Calculated properties

- bixbyite In₂O₃ in Ia3̄, Si_In–Oᵢ, charge +1, on the In site with 6 O at 2.13 to 2.23 Å: DFT-r2SCAN (remark: such values missed their lab check, which had only other elements) initial-state In 3d core-level binding-energy shift relative to the perfect crystal (single atom 3.3 Å from the defect center, lower value of the 2 inequivalent sites at that distance) 0.25 eV, initial-state In 3d core-level shift (CLS, binding-energy scale) from pristine bulk for one atom in the shell 3.3 Å from the defect center, higher in value of the shell's 2 site classes 0.47 eV, initial-state In 3d core-level shift (CLS, binding-energy scale) from the perfect lattice for one atom in the shell 3.4 Å from the defect center, ranked 3rd of the shell's 3 site classes by decreasing value 0.35 eV, initial-state In 3d BE shift vs. pristine bulk (2-atom average, 3.4 Å from defect center, 2nd highest value of 3 site types there) 0.52 eV, initial-state In 3d ΔBE referenced to the defect-free host (1 atom, distance to defect center 3.4 Å, algebraic maximum over 3 nonequivalent sites at that distance) 0.55 eV, initial-state chemical shift of the indium 3d binding energy for one atom 3.8 Å from the centre of the defect, referenced to the perfect lattice 0.62 eV